Computed values

Task: estimate the DFT (r2SCAN) result for Pt4Au (Immm).
Answer: unscreened plasma energy of free electrons 5.69 eV, least unscreened plasma energy over polarisations 4.33 eV, plasmonic quality −ε1/ε2 at 633 nm 1.0, sunlight absorbed by an opaque piece 22 %, daylight through a 10 nm film 20 % and width of hyperbolic range 0.00 eV